First-principles data

[r2SCAN] As₂Ga₃P(0 1 0) slab (space group Cc), film thickness 5.9 Å: EA = 4.80 eV
[PBEsol] Au₂CrPd₃ (space group P2/m), cobalt atom occupying a palladium lattice site (next to 6 Au, 2 Cr and 4 Pd), substitution level 1/12: lattice parameter along the a axis = 3.923 Å, cell parameter along the b axis = 3.864 Å, lattice parameter c = 6.259 Å, mean dopant-site bond length (CN = 12) = 2.751 Å, change in average atomic volume = -0.933 %
[BEEF-vdW] Li₃O₄Ru (space group P2/c): max. atomic spin moment m_s = 1.810 μ_B
[HSEsol] Ca6AgGa5 (space group Cmmm), (010) surface, 15.3 Å film (remark: doubtful): density of states N(E) averaged over approximately E_F ± 0.2 eV = 0.370 states/eV per atom
[PBEsol+SOC] fcc Zr: density of states N(E) averaged over approximately E_F ± 0.2 eV = 1.429 states/eV per atom, average electron speed at the Fermi level = 5.059 10⁵ m/s
[HSE06] Rb2PtH6 (space group Fm-3m), (110) surface, 6.0 Å film: computed minimum vertical band gap = 5.029 eV
[PBEsol] IrO₄W(0 1 0) slab (space group Cmmm), film thickness 6.7 Å: density of states N(E) averaged over approximately E_F ± 0.2 eV = 0.812 states/eV per atom
[HSE06] Ca2MnRh3 (space group R-3m), neutral Rh-on-Mn antisite, 36-atom cell: density of states N(E) averaged over approximately E_F ± 0.4 eV = 0.398 states/eV per atom, degree of spin polarisation around E_F = 0.28 %, total magnetic moment per cell = 3.386 μ_B, max. atomic spin moment m_s = 4.102 μ_B